{"compound": "cubic KAg3F4 (potassium silver fluoride)", "space_group": "Pm-3n, no. 223", "method": "r2SCAN", "average Bader charge of K [e]": 0.89, "average Bader charge of Ag [e]": 0.71, "average Bader charge of F [e]": -0.76}
{"compound": "tetragonal Fe-Pt-Ag compound Fe4Pt5Ag", "space_group": "P4/mmm, no. 123", "method": "r2SCAN", "average Bader charge of Fe [e]": 0.81, "average Bader charge of Pt [e]": -0.69, "average Bader charge of Ag [e]": 0.20}
{"compound": "tetragonal CaNiPtGe2 (calcium nickel platinum germanide)", "space_group": "I-4m2, no. 119", "method": "r2SCAN", "average Bader charge of Ca [e]": 1.43, "average Bader charge of Ni [e]": -0.13, "average Bader charge of Pt [e]": -1.07, "average Bader charge of Ge [e]": -0.11}
{"compound": "Au4Ga4Sn3", "space_group": "Immm", "method": "r2SCAN", "average Bader charge of Au [e]": -0.92, "average Bader charge of Ga [e]": 0.48, "average Bader charge of Sn [e]": 0.58}
{"compound": "monoclinic Ca1 O8 P2 Zr1", "space_group": "C2/m, no. 12", "method": "r2SCAN", "average Bader charge of Ca [e]": 1.70, "average Bader charge of Zr [e]": 2.80, "average Bader charge of P [e]": 3.89, "average Bader charge of O [e]": -1.53}
{"compound": "hexagonal HfFe3B2 (hafnium iron boride)", "space_group": "P6/mmm, no. 191", "method": "r2SCAN", "average Bader charge of Hf [e]": 1.77, "average Bader charge of Fe [e]": -0.07, "average Bader charge of B [e]": -0.78}
{"compound": "orthorhombic palladium diselenide", "space_group": "Pnnm, no. 58", "method": "r2SCAN", "average Bader charge of Pd [e]": 0.21, "average Bader charge of Se [e]": -0.11}
{"compound": "Nb2Pd3Se8", "space_group": "Pbam", "method": "r2SCAN", "average Bader charge of Pd [e]": 0.11, "average Bader charge of Nb [e]": 1.69, "average Bader charge of Se [e]": -0.47}
{"compound": "monoclinic Y2MoCrC3 (yttrium molybdenum chromium carbide)", "space_group": "Cm, no. 8", "method": "r2SCAN", "average Bader charge of Y [e]": 1.73, "average Bader charge of Mo [e]": 0.82, "average Bader charge of Cr [e]": 1.01, "average Bader charge of C [e]": -1.76}
{"compound": "TmFe6Ge6", "space_group": "Immm", "method": "r2SCAN", "average Bader charge of Tm [e]": 1.54, "average Bader charge of Fe [e]": 0.14, "average Bader charge of Ge [e]": -0.40}
{"compound": "MgSnSb", "space_group": "P21/m", "method": "r2SCAN+rVV10", "average Bader charge of Mg [e]": 1.55, "average Bader charge of Sn [e]": 0.05, "average Bader charge of Sb [e]": -1.60}
{"compound": "B2 lanthanum arsenide", "method": "r2SCAN+rVV10", "average Bader charge of La [e]": 1.56, "average Bader charge of As [e]": -1.56}
{"compound": "KNaGdNbO5", "space_group": "P4/nmm", "method": "r2SCAN", "average Bader charge of K [e]": 0.85, "average Bader charge of Na [e]": 0.87, "average Bader charge of Gd [e]": 2.20, "average Bader charge of Nb [e]": 2.71, "average Bader charge of O [e]": -1.33}
{"compound": "monoclinic W-Ru compound WRu2", "space_group": "C2/m, no. 12", "method": "r2SCAN", "average Bader charge of W [e]": 0.65, "average Bader charge of Ru [e]": -0.33}
{"compound": "K3Tl2GaBr6", "space_group": "C2/m", "method": "r2SCAN+rVV10", "average Bader charge of K [e]": 0.83, "average Bader charge of Tl [e]": 0.67, "average Bader charge of Ga [e]": 0.68, "average Bader charge of Br [e]": -0.75}
{"compound": "orthorhombic AuSe2 (gold selenide)", "space_group": "Pma2, no. 28", "method": "r2SCAN", "average Bader charge of Au [e]": 0.11, "average Bader charge of Se [e]": -0.06}